- the gas-phase dissociation AlBr3(SMe2) → AlBr2(SMe2) + Br: r2SCAN-D4//ωB97X-D3(BJ) (remark: not checked against measurements) ΔE_diss(0 K) 4.40 eV
- gas-phase LuH₃ fragmenting into LuH₂ and atomic hydrogen: CCSD(T)//ωB97X-D3(BJ) (remark: not checked against measurements) ΔE_diss(0 K) 3.09 eV
- gas-phase CoF₄ fragmenting into CoF₃ and atomic fluorine: B2GP-PLYP-D3(BJ)//ωB97X-D3(BJ) (remark: not checked against measurements) ΔE_diss(0 K) 1.73 eV
- gas-phase dissociation InH(OiPr) → InH + OiPr: PBE0-D3(BJ)//ωB97X-D3(BJ) (remark: not checked against measurements) ΔE_diss(0 K) 1.85 eV